DFT results

Task: estimate the LDA result for LiBe2SiGe in P4/nmm (-1.5% biaxial strain in the (001) plane) (remark: doubtful).
Answer: density of states within about 0.2 eV of the Fermi level 0.188 states/eV per atom

Q: What does PBEsol give for BiScS3 in R3c (at 0.5 GPa)?
A: The lattice constant a is 6.754 Å, the lattice constant c is 17.57 Å, the density is 5.026 g/cm³, the mean distance to the nearest neighbour is 2.579 Å and the mean distance from the Sc site to its 6 nearest neighbours is 2.560 Å.

Task: estimate the PET-OMat-S (machine-learned potential) result for La3GaBr3 in No. 221.
Answer: formation energy -1.51 eV/atom

Task: estimate the RPBE+SOC result for Pt3PdSi4 in No. 6 (-0.75% uniaxial strain along [100]).
Answer: density of states within about 0.2 eV of the Fermi level 0.236 states/eV per atom

Q: What does PET-MAD-S 1.6 (machine-learned potential) give for NbAl in No. 166?
A: The formation energy is -0.19 eV/atom.

Q: What does HSE06@PBE give for an atomically thin sheet of SnO?
A: The calculated band gap is 3.06 eV.

Q: What does PBEsol give for GaAl in No. 166 (remark: doubtful: the k-mesh, or the interpolation on it, may be too coarse)?
A: The volume is 16.9 Å³/atom.

Q: What does LDA give for Co2ZnSn in P4/mmm (spins alternating (110) planes)?
A: The magnetic moment is 0.00 μB/atom.